Computed values

| crystal | symmetry | method | result |
|---|---|---|---|
| Bi3O5 | C2/m | DFT (r2SCAN) | 46 component of the elastic stiffness tensor in Voigt notation -19.9 GPa |
| Mg8Sn2Si | C2/m | DFT (r2SCAN) | 46 component of the elastic stiffness tensor in Voigt notation 0.3 GPa |
| C8H20S2Si2 | P-1 | r2SCAN+rVV10 | 24 component of the elastic stiffness tensor in Voigt notation -4.3 GPa; 25 component of the elastic stiffness tensor in Voigt notation -0.5 GPa; 26 component of the elastic stiffness tensor in Voigt notation 0.9 GPa; 34 component of the elastic stiffness tensor in Voigt notation 1.5 GPa; 35 component of the elastic stiffness tensor in Voigt notation 0.5 GPa; 36 component of the elastic stiffness tensor in Voigt notation 0.0 GPa |
| K3In2P3 | Cmcm | r2SCAN+rVV10 | 11 component of the elastic stiffness tensor in Voigt notation 42.8 GPa; 12 component of the elastic stiffness tensor in Voigt notation 22.0 GPa; 13 component of the elastic stiffness tensor in Voigt notation 12.2 GPa; 22 component of the elastic stiffness tensor in Voigt notation 43.0 GPa; 23 component of the elastic stiffness tensor in Voigt notation 17.4 GPa; 33 component of the elastic stiffness tensor in Voigt notation 55.7 GPa |
| TaMnSi | P-62m | DFT (r2SCAN) | 11 component of the elastic stiffness tensor in Voigt notation 302 GPa; 12 component of the elastic stiffness tensor in Voigt notation 68.5 GPa; 13 component of the elastic stiffness tensor in Voigt notation 136 GPa; 33 component of the elastic stiffness tensor in Voigt notation 240 GPa; 44 component of the elastic stiffness tensor in Voigt notation 165 GPa |
| Y6ScAl2 | C2/m | DFT (r2SCAN) | 11 component of the elastic stiffness tensor in Voigt notation 80.6 GPa; 12 component of the elastic stiffness tensor in Voigt notation 33.4 GPa; 13 component of the elastic stiffness tensor in Voigt notation 29.3 GPa; 22 component of the elastic stiffness tensor in Voigt notation 85.9 GPa; 23 component of the elastic stiffness tensor in Voigt notation 35.4 GPa; 33 component of the elastic stiffness tensor in Voigt notation 81.8 GPa |
| Zr6FeAl2H10 | P-62c | DFT (r2SCAN) | 11 component of the elastic stiffness tensor in Voigt notation 208 GPa; 12 component of the elastic stiffness tensor in Voigt notation 80.8 GPa; 13 component of the elastic stiffness tensor in Voigt notation 83.9 GPa; 33 component of the elastic stiffness tensor in Voigt notation 242 GPa; 44 component of the elastic stiffness tensor in Voigt notation 64.3 GPa |
| PS2 | C2 | r2SCAN+rVV10 | 11 component of the elastic stiffness tensor in Voigt notation 112 GPa; 12 component of the elastic stiffness tensor in Voigt notation 22.0 GPa; 13 component of the elastic stiffness tensor in Voigt notation 10.0 GPa; 22 component of the elastic stiffness tensor in Voigt notation 24.8 GPa; 23 component of the elastic stiffness tensor in Voigt notation 5.5 GPa; 33 component of the elastic stiffness tensor in Voigt notation 22.2 GPa |
| Pd2AuAl | P4/mmm | DFT (r2SCAN) | 11 component of the elastic stiffness tensor in Voigt notation 246 GPa; 12 component of the elastic stiffness tensor in Voigt notation 129 GPa; 13 component of the elastic stiffness tensor in Voigt notation 149 GPa; 33 component of the elastic stiffness tensor in Voigt notation 245 GPa; 44 component of the elastic stiffness tensor in Voigt notation 97.5 GPa; 66 component of the elastic stiffness tensor in Voigt notation 78.8 GPa |
| C12H14N2O3S | P-1 | r2SCAN+rVV10 | 11 component of the elastic stiffness tensor in Voigt notation 21.5 GPa; 12 component of the elastic stiffness tensor in Voigt notation 6.6 GPa; 13 component of the elastic stiffness tensor in Voigt notation 4.8 GPa; 22 component of the elastic stiffness tensor in Voigt notation 29.0 GPa; 23 component of the elastic stiffness tensor in Voigt notation 12.2 GPa; 33 component of the elastic stiffness tensor in Voigt notation 31.7 GPa |
| MgHfCuIn | P4mm | DFT (r2SCAN) | 11 component of the elastic stiffness tensor in Voigt notation 118 GPa; 12 component of the elastic stiffness tensor in Voigt notation 69.8 GPa; 13 component of the elastic stiffness tensor in Voigt notation 59.8 GPa; 33 component of the elastic stiffness tensor in Voigt notation 86.8 GPa; 44 component of the elastic stiffness tensor in Voigt notation 55.4 GPa; 66 component of the elastic stiffness tensor in Voigt notation 48.6 GPa |
| Zn2MoO4(SeO3) | P21 | DFT (r2SCAN) | 11 component of the elastic stiffness tensor in Voigt notation 116 GPa; 12 component of the elastic stiffness tensor in Voigt notation 35.5 GPa; 13 component of the elastic stiffness tensor in Voigt notation 46.2 GPa; 22 component of the elastic stiffness tensor in Voigt notation 52.5 GPa; 23 component of the elastic stiffness tensor in Voigt notation 31.8 GPa; 33 component of the elastic stiffness tensor in Voigt notation 66.3 GPa |
| SrPdTe | I41md | r2SCAN+rVV10 | 11 component of the elastic stiffness tensor in Voigt notation 98.1 GPa; 12 component of the elastic stiffness tensor in Voigt notation 34.1 GPa; 13 component of the elastic stiffness tensor in Voigt notation 49.3 GPa; 33 component of the elastic stiffness tensor in Voigt notation 125 GPa; 44 component of the elastic stiffness tensor in Voigt notation 18.2 GPa; 66 component of the elastic stiffness tensor in Voigt notation 21.4 GPa |
| YMg3Ni | P21/m | DFT (r2SCAN) | 11 component of the elastic stiffness tensor in Voigt notation 90.9 GPa; 12 component of the elastic stiffness tensor in Voigt notation 28.8 GPa; 13 component of the elastic stiffness tensor in Voigt notation 36.0 GPa; 22 component of the elastic stiffness tensor in Voigt notation 101 GPa; 23 component of the elastic stiffness tensor in Voigt notation 22.5 GPa; 33 component of the elastic stiffness tensor in Voigt notation 108 GPa |
| C8H6EuNO8 | P-1 | r2SCAN+rVV10 | 11 component of the elastic stiffness tensor in Voigt notation 46.6 GPa; 12 component of the elastic stiffness tensor in Voigt notation 22.3 GPa; 13 component of the elastic stiffness tensor in Voigt notation 21.7 GPa; 22 component of the elastic stiffness tensor in Voigt notation 21.1 GPa; 23 component of the elastic stiffness tensor in Voigt notation 25.3 GPa; 33 component of the elastic stiffness tensor in Voigt notation 107 GPa |
| inverse spinel zinc orthostannate | Imma | DFT (r2SCAN) | 44 component of the elastic stiffness tensor in Voigt notation 92.0 GPa; 55 component of the elastic stiffness tensor in Voigt notation 76.4 GPa; 66 component of the elastic stiffness tensor in Voigt notation 43.3 GPa |
| BaCaGe | Pnma | DFT (r2SCAN) | 44 component of the elastic stiffness tensor in Voigt notation 26.6 GPa; 55 component of the elastic stiffness tensor in Voigt notation 18.2 GPa; 66 component of the elastic stiffness tensor in Voigt notation 23.2 GPa |
| Sr5Sn2 | C2/c | DFT (r2SCAN) | 11 component of the elastic stiffness tensor in Voigt notation 42.9 GPa; 12 component of the elastic stiffness tensor in Voigt notation 15.7 GPa; 13 component of the elastic stiffness tensor in Voigt notation 11.6 GPa; 22 component of the elastic stiffness tensor in Voigt notation 30.3 GPa; 23 component of the elastic stiffness tensor in Voigt notation 18.9 GPa; 33 component of the elastic stiffness tensor in Voigt notation 29.0 GPa |
| KCu2TaSe4 | Ama2 | r2SCAN+rVV10 | 11 component of the elastic stiffness tensor in Voigt notation 47.4 GPa; 12 component of the elastic stiffness tensor in Voigt notation 14.9 GPa; 13 component of the elastic stiffness tensor in Voigt notation 12.5 GPa; 22 component of the elastic stiffness tensor in Voigt notation 40.0 GPa; 23 component of the elastic stiffness tensor in Voigt notation 16.0 GPa; 33 component of the elastic stiffness tensor in Voigt notation 77.2 GPa |
| Mg5Au6 | Immm | DFT (r2SCAN) | 11 component of the elastic stiffness tensor in Voigt notation 138 GPa; 12 component of the elastic stiffness tensor in Voigt notation 71.3 GPa; 13 component of the elastic stiffness tensor in Voigt notation 53.8 GPa; 22 component of the elastic stiffness tensor in Voigt notation 117 GPa; 23 component of the elastic stiffness tensor in Voigt notation 83.5 GPa; 33 component of the elastic stiffness tensor in Voigt notation 125 GPa |
| NbNi6Ga | P4/mmm | DFT (r2SCAN) | 11 component of the elastic stiffness tensor in Voigt notation 316 GPa; 12 component of the elastic stiffness tensor in Voigt notation 164 GPa; 13 component of the elastic stiffness tensor in Voigt notation 174 GPa; 33 component of the elastic stiffness tensor in Voigt notation 297 GPa; 44 component of the elastic stiffness tensor in Voigt notation 137 GPa; 66 component of the elastic stiffness tensor in Voigt notation 128 GPa |
| Sr2YF8 | P-1 | DFT (r2SCAN) | 24 component of the elastic stiffness tensor in Voigt notation -3.7 GPa; 25 component of the elastic stiffness tensor in Voigt notation 8.5 GPa; 26 component of the elastic stiffness tensor in Voigt notation -11.9 GPa; 34 component of the elastic stiffness tensor in Voigt notation 19.1 GPa; 35 component of the elastic stiffness tensor in Voigt notation 3.1 GPa; 36 component of the elastic stiffness tensor in Voigt notation -7.6 GPa |
| orthorhombic CsCaI3 | Pnma | r2SCAN+rVV10 | 11 component of the elastic stiffness tensor in Voigt notation 27.5 GPa; 12 component of the elastic stiffness tensor in Voigt notation 12.3 GPa; 13 component of the elastic stiffness tensor in Voigt notation 15.3 GPa; 22 component of the elastic stiffness tensor in Voigt notation 33.2 GPa; 23 component of the elastic stiffness tensor in Voigt notation 13.4 GPa; 33 component of the elastic stiffness tensor in Voigt notation 20.6 GPa |
| Ca2CuAl3 | P63/mmc | DFT (r2SCAN) | 11 component of the elastic stiffness tensor in Voigt notation 131 GPa; 12 component of the elastic stiffness tensor in Voigt notation 31.3 GPa; 13 component of the elastic stiffness tensor in Voigt notation 29.5 GPa; 33 component of the elastic stiffness tensor in Voigt notation 136 GPa; 44 component of the elastic stiffness tensor in Voigt notation 45.5 GPa |
| Cu2VO3(AsO4) | Cm | DFT (r2SCAN) | 44 component of the elastic stiffness tensor in Voigt notation 58.8 GPa; 55 component of the elastic stiffness tensor in Voigt notation 39.4 GPa; 66 component of the elastic stiffness tensor in Voigt notation 22.2 GPa; 15 component of the elastic stiffness tensor in Voigt notation 19.3 GPa; 25 component of the elastic stiffness tensor in Voigt notation 24.6 GPa; 35 component of the elastic stiffness tensor in Voigt notation 41.3 GPa |
| fangite (Tl3AsS4) | - | r2SCAN+rVV10 | 44 component of the elastic stiffness tensor in Voigt notation 1.7 GPa; 55 component of the elastic stiffness tensor in Voigt notation 10.0 GPa; 66 component of the elastic stiffness tensor in Voigt notation 10.2 GPa |
| AgIr4Te8 | F-43m | r2SCAN+rVV10 | 11 component of the elastic stiffness tensor in Voigt notation 80.5 GPa; 12 component of the elastic stiffness tensor in Voigt notation 47.7 GPa; 44 component of the elastic stiffness tensor in Voigt notation 13.7 GPa |
| Sr2MgZn | P4/mmm | DFT (r2SCAN) | 11 component of the elastic stiffness tensor in Voigt notation 38.2 GPa; 12 component of the elastic stiffness tensor in Voigt notation 15.4 GPa; 13 component of the elastic stiffness tensor in Voigt notation 18.2 GPa; 33 component of the elastic stiffness tensor in Voigt notation 32.5 GPa; 44 component of the elastic stiffness tensor in Voigt notation 22.2 GPa; 66 component of the elastic stiffness tensor in Voigt notation 17.4 GPa |
| Sr12P5N2 | C2/m | r2SCAN+rVV10 | 44 component of the elastic stiffness tensor in Voigt notation 10.3 GPa; 55 component of the elastic stiffness tensor in Voigt notation 23.9 GPa; 66 component of the elastic stiffness tensor in Voigt notation 16.6 GPa; 15 component of the elastic stiffness tensor in Voigt notation -2.3 GPa; 25 component of the elastic stiffness tensor in Voigt notation 0.1 GPa; 35 component of the elastic stiffness tensor in Voigt notation 2.3 GPa |
| Tb2Cu(SO4)2(OH)4 | P21/c | DFT (r2SCAN) | 46 component of the elastic stiffness tensor in Voigt notation -8.3 GPa |
| NaLuP2S6 | P-1 | DFT (r2SCAN) | 44 component of the elastic stiffness tensor in Voigt notation 23.8 GPa; 55 component of the elastic stiffness tensor in Voigt notation 14.1 GPa; 66 component of the elastic stiffness tensor in Voigt notation 14.2 GPa; 14 component of the elastic stiffness tensor in Voigt notation -4.9 GPa; 15 component of the elastic stiffness tensor in Voigt notation 4.1 GPa; 16 component of the elastic stiffness tensor in Voigt notation -1.0 GPa |
| ScCo2Zn | Cmcm | DFT (r2SCAN) | 44 component of the elastic stiffness tensor in Voigt notation 16.7 GPa; 55 component of the elastic stiffness tensor in Voigt notation 51.7 GPa; 66 component of the elastic stiffness tensor in Voigt notation 29.8 GPa |